Simulation summary

[DD-PBE0 on HSE06 geometries] bixbyite In2O3 (Ia-3), Mg on In's site next to interstitial F, charge -1, spin 1/2, on the In site with 6 O at a mean 2.18 Å, about C1 symmetry, nucleus: In with 6 O at 2.12 to 2.25 Å, 3.52 Å from the atom with the most spin (remark: a lower, rearranged state exists): quadrupole coupling eQVzz/h of ¹¹⁵In = 125 MHz, net spin on the atom (in its Voronoi cell) = -0.001 electrons